First-principles data

formula & space group & case & method & result \\
\hline
tetragonal Mn$_4$CuAl$_5$ & P4/mmm, No. 123 & neutral manganese vacancy (site 2 of 2), 40-atom supercell, referenced to the pure elements & PET-OMat-S (machine-learned potential) & energy of formation 1.3 eV \\
monoclinic GaAl$_4$As$_2$Sb$_3$ & Cm, No. 8 & - & DFT (PBEsol) & computed E$_{gap}$ 0.7 eV \\
(11-20)-oriented hexagonal FrYO$_2$ surface & P6$_3$/mmc, No. 194 & slab thickness = 5.3 Å & HISS & ionisation energy 3.9 eV \\
tetragonal Sr$_2$Cu$_4$GaSn$_3$ & P-4m2, No. 115 & - & DFT (PBEsol) & density of states N(E) averaged over approximately E$_F$ ± 0.4 eV 0.422 states/eV per atom \\
Th$_2$S$_2$SeH$_2$ & - & selenium-site tellurium in a sheet, 1 in every 4 substituted & HSE12 & ionisation energy 8.0 eV \\
chalcopyrite-type ZnSnP$_2$ & - & tin-site magnesium, 1 in every 10 substituted & r2SCAN meta-GGA & a-axis length 5.627 angstrom; c 11.37 angstrom; average distance from the impurity site to the 4 nearest atoms 2.518 angstrom; ΔV$_{atom}$/V$_{atom}$ -0.425 % \\
orthorhombic La$_4$PdAg$_3$ & Pmm2, No. 25 & - & HISS & density of states N(E) averaged over approximately E$_F$ ± 0.4 eV 0.753 states/eV per atom \\
CsCl-type NiAl & - & nickel-site cadmium, 1 in every 16 substituted & r2SCAN meta-GGA & substitution energy E$_{sub}$ 2.7 eV \\